Simulation summary

| formula | symmetry | system | theory | defect formation enthalpy ΔHf [eV] |
|---|---|---|---|---|
| CoNiSi4 | R-3m | neutral Co vacancy, 24-atom cell, from the pure elements | PET-OMat-S (machine-learned potential) | 3.0 |